Calculated properties

When aqueous [Ga(H3SiO4)(OH)(H2O)4]⁺ (octahedral, singlet, ligand bound by 1 O, protonated at O ×3; ligand, in any protonation state: silicate) is calculated with B3LYP-D4/C-PCM with no outer waters, the highest vibrational wavenumber in the harmonic approximation is 3821 cm^-1.
When the mean line of the regular O atoms inside the amorphous ZrO2 in a stack of (001) silicon with ZrO2 over an interlayer of SiO2 is calculated with r²SCAN ΔSCF on HSE06 geometries (remark: one small model of the interface; includes this model's interface dipole), the depth of the O 1s core level below the Si valence band maximum, calibrated using one measured XPS peak is 530.66 eV.
We ran r²SCAN+rVV10//rev-vdW-DF2 on AlH2I adsorbed on Al-terminated RuAl(100) (remark: the same calculation in rev-vdW-DF2 missed its lab check on binding energies) and found that its harmonic free energy of adsorption at 10 Pa and 200 °C is -1.47 eV, its harmonic free energy of adsorption at 10 Pa and 300 °C is -1.19 eV and its harmonic free energy of adsorption at 10 Pa and 400 °C is -0.92 eV.
We ran transition-state theory on HSE06-D3(BJ)//r²SCAN+rVV10 on the reaction O-[C3H9Si]* + Hf(NMe2)4 → O-Hf(NMe2)3* + [C3H9Si]NMe2 (Hf(NMe2)4 = tetrakis(dimethylamido)hafnium) at a full inhibitor layer of (dimethylamino)trimethylsilane (bound by SiMe3(NMe2) + H* → SiC3H9* + C2H7N; 3.4 per nm²) on amorphous TiO2 film surface with an areal OH density of 4.1/nm² (lateral cell area 1.46 nm², under 10 Pa of gas) (remark: not checked against measurements; from a constrained structure, not a true saddle; one patch of a glass that a learned potential made; with estimated vibrations) and found that its Arrhenius activation energy of the reaction from the adsorbed state at 250 °C is 1.57 eV, its log10(k/s⁻¹) from the adsorbed state at 250 °C is -5.9, its common logarithm of the rate coefficient for the reverse process (per second) at 250 °C is 2.5 and its log10 of the reaction probability per impingement at T = 250 °C is -19.2.
When a free-standing (111) film of 3 cation layers cut from polar orthorhombic (Pca21) Hf0.5Zr0.5O2 (polar axis c, Hf and Zr in alternate planes, with 4 H2O taken up on each face per 45 Å² cell) is calculated with HSE06 on r²SCAN+rVV10 geometries (remark: not checked against measurements; some molecules are loosely bound and turn easily; sensitive to the arrangement of H; the k-mesh can miss a band edge), the electron affinity from the bulk CBM at the positive polar surface is 0.53 eV and the bulk-based EA of the negatively polarized surface is 3.01 eV.
We ran rev-vdW-DF2 on the band of the antisymmetric C-H stretch of CH3 bonded to Si (2 modes per cell) at the reacting site before the step SiH2CH3* → SiH* + CH4(g) (at two bonded surface atoms (Si-SiH2CH3 and Si-H)) on otherwise hydrogen-terminated Si(110) surface (1.3 nm² surface cell) and found that its intensity-weighted mean harmonic frequency is 3021 cm^-1.
When wurtzite GaN with Nd on 8.33% of the cation sites (stress-free, one quasi-random Ga44Nd4N48 cell, lowest unconstrained path found for polarization reversal in 48 formula units) is calculated with HSE06 on r²SCAN+rVV10 geometries (remark: 4f levels left out), the calculated band-gap energy (at the transition state) is 2.9 eV.
We ran r2SCAN on an O atom (bonded to 3 Ga; 2.95 Å from the defect) at interstitial H (charge -1; as H on metal; nearest metals Ga at 1.6 Å, Ga at 2.5 Å, In at 2.7 Å, Ga at 2.9 Å and Ga at 3.4 Å) in amorphous InGaZnO_x (In/Ga/Zn molar ratio 1/4/1) (remark: such values missed their lab check; a learned potential made the glass; usually not the lowest form at this charge) and found that its ¹⁷O quadrupolar coupling constant C_Q is 5.67 MHz and its η_Q is 0.26.
We ran PBE0-D3(BJ)//ωB97X-D3(BJ) on the gas-phase dissociation Ga(C5Me5)Me → GaMe + C5Me5 (remark: not checked against measurements) and found that its bond dissociation energy at 0 K is 1.10 eV.
We ran LDA on polar orthorhombic (Pca21) HfO2 with Mg on 3.12% of the cation sites and compensating vacancies on 1.56% of the O sites ((111) layer biaxially strained by -1%, one Hf31MgO63 quasirandom cell, no configurational averaging) (remark: not checked against measurements) and found that its a is 5.153 Å, its b-axis lattice parameter is 4.964 Å and its c-axis lattice constant is 4.990 Å.
We ran ωB97M-V//ωB97X-D3(BJ) on the gas-phase dissociation RhCl2Br⁺ → RhClBr⁺ + Cl (remark: not checked against measurements; a ground state's spin is unsure) and found that its dissociation energy at 0 K is 1.98 eV.
When the reaction [C4H9S]* + MoCl5 → Cl* + [C4H9S]MoCl4 at a full inhibitor layer of butanethiol (bound by BuSH + OH* → C4H9S* + H2O; 3.1 per nm²) on amorphous Ta2O5 film surface with an areal OH density of 4.7/nm² (surface cell area 1.27 nm²) is calculated with optB88-vdW//r²SCAN+rVV10 (remark: not checked against measurements; one patch of a glass that a learned potential made; other bonds change too; the separated products may be too high; the slab has a lower form), the reaction energy to the fully separated products, referenced to the separated reactants is -0.34 eV.
We ran ωB97M-V//r²SCAN+rVV10 on SF4 adsorbed on α-cristobalite SiO2(101) with 4.9 single silanols per nm² (coverage 0.61 per nm², intact) (remark: the same calculation in r2SCAN+rVV10 missed its lab check) and found that its adsorption energy, defined as E(adsorbate/surface) − E(surface) − E(free adsorbate) is -0.50 eV.
We ran r²SCAN+rVV10 on a top Al atom (originally bonded to 5 F) carrying 1 NH2 (the surface has 1 F fewer) on α-AlF3(01-12) at its fivefold site (1.92 nm² cell) and found that its Al Bader charge is 2.62 e, its total ligand charge by Bader partitioning is -0.77 e, its outward atomic displacement of Al is 0.04 Å, its shortest aluminum–surface bond length is 1.74 Å and its number of surface bonds retained by the Al atom is 4.
We ran r²SCAN+rVV10 on a polar Pca2_1 HfO2(001) slab between the Ti faces of two TiN(111) electrodes shorted together (8 cation layers, rock-salt TiN strained to match the film, abrupt interfaces, single domain, polarization referenced to cubic fluorite) (remark: the same calculation in HSE06 missed its lab check) and found that its n-type SBH (polarization away from the interface) is 1.19 eV, its electron barrier Φ_e at the interface with positive bound polarization charge is 1.19 eV, its hole barrier height for polarization directed away from the interface is 3.78 eV and its hole barrier Φ_h at the interface with positive bound polarization charge is 3.79 eV.
We ran HSE06 on r²SCAN geometries on β-Ga2O3 (C2/m) with H on 1.67% of the O sites (9.5×10²⁰ cm⁻³) (periodic array of neutral dopants, site beside 3 Ga (1 of them tetrahedral), at the undoped r2SCAN lattice, site symmetry m, no spin-orbit coupling) (remark: not checked against measurements; another form is close in energy, and other methods may prefer it) and found that its v_doped/v_undoped (band velocity at the Fermi surface, supercell folding corrected) is 0.84, its retained spectral weight (unfolded band, Fermi surface) is 83 %, its fraction of the band's weight on hydrogen at the Fermi surface is 0.5 % and its host band weight on the substitution site before doping (at the Fermi surface) is 0.9 %.
When the reaction HfCp2Me2 → Hf(C5H5)2Me* + Me* (with further changes of bonds; HfCp2Me2 = bis(cyclopentadienyl)dimethylhafnium) on clean C54-TiSi2(001) (surface cell area 1.57 nm²) is calculated with optB88-vdW//r²SCAN+rVV10 (remark: r2SCAN+rVV10 missed its lab check on barriers; a lower path may exist; a lower, reacted state exists; the slab has a lower form), the activation barrier relative to the adsorbed state is 0.67 eV.
When the exchange of a solute Ag atom with a neighboring Cu vacancy in copper (Fm-3m) (jump vector (0, 0.5, 0.5) in fractional coordinates, jump length 2.53 Å) is calculated with r2SCAN (remark: not checked against measurements), the saddle-point energy relative to the initial state is 0.58 eV.
When a Zn atom (bonded to 4 O at 1.93 to 2.01 Å) in amorphous InGaZnO_x (In/Ga/Zn molar ratio 4/2/3) (pristine, quenched model 1) is calculated with HSE06 on r²SCAN geometries (remark: such values missed their lab check; a learned potential made the glass; the sign means little, as η is near 1), the ⁶⁷Zn quadrupole coupling C_Q (eQV_zz/h) is 14.3 MHz.
When an O atom (bonded to H, and to 2 Ir of the surface) of intact adsorbed OH on clean Ir(111) (at a coverage of 0.98/nm²) is calculated with PBEsol ΔSCF on r²SCAN+rVV10 geometries, the binding energy of the O 1s photoemission line (zero at the Fermi level, calibrated using one measured line) is 530.86 eV.
We ran r²SCAN+rVV10//rev-vdW-DF2 on the reaction Rh(CO)* → Rh* + CO* on Si-terminated MnP-type RhSi(011) (axes b < a < c) (remark: this method puts whole depositions too far uphill) and found that its surface reaction energy ΔE, each adsorbate in its own cell is 0.98 eV.
We ran optB88-vdW//rev-vdW-DF2 on Mo(N(CH3)2)4 adsorbed on Mo(321) (remark: the same calculation in rev-vdW-DF2 missed its lab check on binding energies; some starts fell apart, so it may be short-lived) and found that its harmonic free energy of adsorption at 10 Pa and 200 °C is -2.52 eV, its harmonic free energy of adsorption at 10 Pa and 300 °C is -2.15 eV and its harmonic free energy of adsorption at 10 Pa and 400 °C is -1.79 eV.
When the gas-phase reaction MgF2 → MgF + F is calculated with a collision-limit estimate on CCSD(T)//PBE0-D3(BJ) (remark: not checked against measurements), the log₁₀ of the upper-bound high-pressure-limit rate coefficient in s⁻¹ at 200 °C is -47.1, the log₁₀ of the upper-bound high-pressure-limit rate coefficient in s⁻¹ at 300 °C is -35.9 and the log₁₀ of the upper-bound high-pressure-limit rate coefficient in s⁻¹ at 400 °C is -28.1.
We ran r²SCAN+rVV10 on a free-standing (112) film of 8 cation layers cut from tetragonal (P42/nmc) HfO2 (indexed on a 3.6 × 3.6 × 5.2 Å cell, with 1 × (O added as a peroxide) on each face per 36 Å² cell) (remark: not checked against measurements; the k-mesh can miss a band edge) and found that its electron affinity E_ea of the termination with the higher vacuum energy, using the bulk conduction band edge is 3.44 eV and its electron affinity from the bulk CBM at the surface with the lower vacuum level is 2.38 eV.
When a single gas-phase pair of neutral Kr and Pt atoms (lowest electronic state found, classical scattering, repulsive part of the potential, vs. center-of-mass energy) is calculated with scalar-relativistic ωB97M-V (remark: not checked against measurements), the σ_MT(E = 100 eV) is 4.98 Å², the σ_MT(E = 300 eV) is 3.27 Å², the σ_MT(E = 1000 eV) is 1.88 Å² and the σ_MT(E = 3000 eV) is 1.03 Å².
When the reaction Ru(tmm)(CO)3 → Ru(tmm)(CO)2* + CO* (Ru(tmm)(CO)3 = tricarbonyl(trimethylenemethane)ruthenium) at a full inhibitor layer of 3-hexyne (bound by hexyne → C6H9* + ½ H2; 3.4 per nm²) on clean Co(0001) (surface cell area 1.47 nm²) is calculated with r²SCAN+rVV10 (remark: not checked against measurements; the top may be a constrained point on the way into the layer), the ΔE_TS (vs. separated reactants) is 2.02 eV and the ΔE_TS, inhibited minus uninhibited surface, each at its best site is 4.70 eV.
When Zr9Pt11 (I4/m) (r2SCAN structure) is calculated with LAK + Boltzmann transport with a constant mean free path (remark: not checked against measurements), the transverse ordinary magnetoresistance Δρ/ρ_0 (three-axis mean, B × mean free path = 100 T·nm) is 4.2 %, the transverse ordinary magnetoresistance Δρ/ρ_0 (three-axis mean, B × mean free path = 1000 T·nm) is 93 %, the orbital LMR at B × MFP = 100 T nm (mean of three axes) is 1.9 % and the orbital LMR at B × MFP = 1000 T nm (mean of three axes) is 29 %.
We ran ωB97X-D3(BJ) on the gas-phase silylation SiH3N(CH3)2 + SiH4 → Si2H6 + HN(CH3)2 and found that its entropy of the singlet transition state relative to the separated reactants at 298 K and 1 bar is -130.9 J/(mol K) and its ZPE(TS) − ΣZPE(isolated reactants) for the singlet path is 5.2 kJ/mol.
When gaseous In(O2CH)2 (name: bis(formato)indium) is calculated with ωB97X-D3(BJ), the zero-point energy is 1.284 eV.
When the Σ13 (320)[001] symmetric tilt grain boundary in rock-salt TaC is calculated with r2SCAN (remark: not checked against measurements), the work of decohesion to relaxed, pristine free surfaces is 3.72 J/m2 and the work of separation of the perfect crystal along the grain boundary planes is 5.86 J/m2.
When gaseous W(CO)4(NCMe)⁺ (doublet, cation of: (acetonitrile)tetracarbonyltungsten) is calculated with ωB97X-D3(BJ), the highest Hirshfeld spin population on one carbonyl ligand is 0.18 and the Hirshfeld spin population on the acetonitrile ligand is 0.04.
When the gas-phase dissociative ionization e⁻ + SiI3 → SiI2 + I⁺ + 2 e⁻ is calculated with PBE0-D3(BJ)//ωB97X-D3(BJ) (remark: not checked against measurements), the thermodynamic energy threshold E_thr at 0 K is 12.13 eV.